Calculated properties

When Y$_{3}$WO$_{7}$ [Cmcm, orthorhombic] is calculated with r2SCAN+U, the mean Bader charge (Y) is 2.26 e, the mean Bader charge (W) is 2.90 e and the mean Bader charge (O) is -1.38 e.
We ran r2SCAN+U+rVV10 on RbMgMoCl$_{6}$ [P312, trigonal] and found that its mean Bader charge (Rb) is 0.89 e, its mean Bader charge (Mg) is 1.74 e, its mean Bader charge (Mo) is 1.76 e and its mean Bader charge (Cl) is -0.73 e.
We ran r2SCAN on NiSn [P6$_{3}$/mmc, hexagonal] and found that its mean Bader charge (Ni) is -0.43 e and its mean Bader charge (Sn) is 0.43 e.
We ran r2SCAN on Nb$_{5}$WMo$_{4}$ [P4/mmm, tetragonal] and found that its mean Bader charge (Nb) is 0.59 e, its mean Bader charge (W) is -0.72 e and its mean Bader charge (Mo) is -0.56 e.
When Sc$_{3}$PuS$_{6}$ [P2$_{1}$/m, monoclinic] is calculated with r2SCAN, the mean Bader charge (Sc) is 1.88 e, the mean Bader charge (Pu) is 1.83 e and the mean Bader charge (S) is -1.25 e.
We ran r2SCAN on In7Ga2Bi2 [C2/m] and found that its mean Bader charge (In) is 0.05 e, its mean Bader charge (Ga) is -0.06 e and its mean Bader charge (Bi) is -0.12 e.
When Ti10RhSb5 [I422] is calculated with r2SCAN, the mean Bader charge (Ti) is 1.01 e, the mean Bader charge (Rh) is -1.91 e and the mean Bader charge (Sb) is -1.63 e.
We ran r2SCAN on α-Zn3P2 [P42/nmc] and found that its mean Bader charge (Zn) is 0.69 e and its mean Bader charge (P) is -1.03 e.
We ran r2SCAN+rVV10 on Na2PbTcCl8 [P2/m] and found that its mean Bader charge (Na) is 0.89 e, its mean Bader charge (Pb) is 1.36 e, its mean Bader charge (Tc) is 1.73 e and its mean Bader charge (Cl) is -0.61 e.
We ran r2SCAN on ZrRh$_{4}$Zn$_{2}$Al [P4/mmm, tetragonal] and found that its mean Bader charge (Zr) is 1.72 e, its mean Bader charge (Rh) is -1.09 e, its mean Bader charge (Zn) is 0.34 e and its mean Bader charge (Al) is 1.95 e.
We ran r2SCAN on Ti$_{2}$VCo$_{3}$ [P4/mmm, tetragonal] and found that its mean Bader charge (Ti) is 1.33 e, its mean Bader charge (V) is 0.87 e and its mean Bader charge (Co) is -1.17 e.
When Cu$_{3}$V$_{2}$O$_{9}$(O$_{2}$) [C2/m, monoclinic] is calculated with r2SCAN, the mean Bader charge (Cu) is 1.37 e, the mean Bader charge (V) is 2.26 e and the mean Bader charge (O) is -0.78 e.
We ran r2SCAN on YZrCu$_{6}$ [Pmm2, orthorhombic] and found that its mean Bader charge (Y) is 1.69 e, its mean Bader charge (Zr) is 1.53 e and its mean Bader charge (Cu) is -0.54 e.
We ran r2SCAN on Li$_{2}$BaSrH$_{6}$ [Fm$\bar{3}$m, cubic] and found that its mean Bader charge (Li) is 0.86 e, its mean Bader charge (Ba) is 1.36 e, its mean Bader charge (Sr) is 1.51 e and its mean Bader charge (H) is -0.77 e.
We ran r2SCAN on Mg$_{2}$Pd$_{5}$Bi [I4/mmm, tetragonal] and found that its mean Bader charge (Mg) is 1.58 e, its mean Bader charge (Pd) is -0.75 e and its mean Bader charge (Bi) is 0.59 e.
We ran r2SCAN on Sr$_{2}$RhCu$_{3}$Ge$_{4}$ [P$\bar{4}$m2, tetragonal] and found that its mean Bader charge (Sr) is 1.38 e, its mean Bader charge (Rh) is -0.69 e, its mean Bader charge (Cu) is -0.23 e and its mean Bader charge (Ge) is -0.34 e.